First-principles data

GAM run on Pt2Ga2Al (space group P-3m1) finished: ΔEf = -0.61 eV atom⁻¹
HSE06+D3(BJ) run on TiNbSe4 (space group P2/m), +2% biaxial strain in the (001) plane finished: volume per atom = 20.6 Å³ per atom